{"compound": "surface reaction CH3CH2OH(ads) → CH3CHOH(ads) + H(ads) on Ru(0001) precovered with 1.9 ethylcyclopentadienyl groups per nm²", "system": "supercell area of 1.59 nm²", "method": "RPBE//rev-vdW-DF2", "remark": "it binds differently on the clean surface; the clean surface's cell may differ in width", "ΔE_TS relative to the clean surface (gas-phase reference for both) [eV]": 0.97}
{"compound": "reaction MoH2Cp2* → MoHCp2* + H* on Mo(110) precovered with 11.4 H per nm²", "system": "supercell area of 1.75 nm²", "method": "rev-vdW-DF2", "remark": "this method missed its lab check on clean surfaces' barriers; the clean surface's value is doubtful", "ΔE_TS relative to the clean surface (gas-phase reference for both) [eV]": 1.19}